| formula | symmetry | case | functional | result |
|---|---|---|---|---|
| Cr1 Mn3 S6 | R-3, #148 | neutral fluorine interstitial defect, 30-site supercell | r2SCAN | mean density of states in a window of roughly ±0.4 eV centred on E<sub>F</sub> 0.421 states/eV per atom; spin polarization near the Fermi level 44.35 %; total spin moment m<sub>s</sub> of the cell 25.23 μB; largest on-site spin moment 3.569 μB |
| Al5 Co1 Cu1 Ni1 Pt2 | Amm2, #38 | - | r2SCAN | mean density of states in a window of roughly ±0.4 eV centred on E<sub>F</sub> 0.313 states/eV per atom; spin polarization near the Fermi level -10.44 %; Hill shear modulus 56.81 GPa; polycrystalline Young's modulus (Hill) 153.6 GPa; largest on-site spin moment 1.038 μB; ΔE<sub>mix</sub> vs. Amm2 Co<sub>2</sub>Pt<sub>2</sub>NiAl<sub>5</sub> and Amm2 Cu<sub>2</sub>Pt<sub>2</sub>NiAl<sub>5</sub> 0.081 meV per atom |